Task: estimate the DFT (r2SCAN) result for monoclinic Al₄N₃P [#8] (on the lattice of Ga4N3P).
Answer: onset of strong absorption (10 per μm) 4.046 eV, reflectance at 589 nm 19.18 %, refractive index at 589 nm 2.557, extinction coefficient at 589 nm 0.053, refractive index at 193 nm 2.771 and extinction coefficient at 193 nm 1.603